Q: What does HISS give for As on Ga's site near the interface of Al2O3 on As-terminated GaAs(001) (8.1 Å into the GaAs from interface 2, the lower As-terminated (001) face of GaAs against Al2O3, at a site bonded to 4 As) (remark: one site in one model; the same calculation in HSE06 missed its lab check)?
A: The E(+2/+1) − E_V, with E_V of GaAs is 0.52 eV and the E(+1/0) − E_V, with E_V of GaAs is 0.90 eV.